Calculated properties

| formula | symmetry | system | functional | calculated energy band gap [eV] |
|---|---|---|---|---|
| NbCu2Ag | P4/mmm, No. 123 | - | PBEsol | 0.00 |
| LiFe2Si | Fm-3m, No. 225 | - | HSE06 | 0.00 |
| Ti6AlSb2 | P-62m, No. 189 | - | r2SCAN+SOC | 0.00 |
| CdSnZn2Te4 | I-4, No. 82 | ε_[001] = +1.5%, uniaxial | HSE06 | 0.94 |